{"formula": "Sr2ScSbO6", "sg": "I4/m", "case": "neutral Sr vacancy defect, 30-atom supercell", "xc": "HSE06", "remark": "doubtful: a hybrid seldom loses a moment, so this one has probably kept a false state from its start", "theoretical largest energy gap near the Fermi level [eV]": 5.558, "theoretical E_gap (HOMO-LUMO) [eV]": 0.000, "net spin magnetization integrated over the cell [μ_B]": 0.000, "largest single-site spin moment (m_max) [μ_B]": 0.001}
{"formula": "Cs12Pt6CP11", "sg": "P1", "xc": "B3LYP", "theoretical largest energy gap near the Fermi level [eV]": 1.190, "theoretical E_gap (HOMO-LUMO) [eV]": 1.190, "largest single-site spin moment (m_max) [μ_B]": 0.225}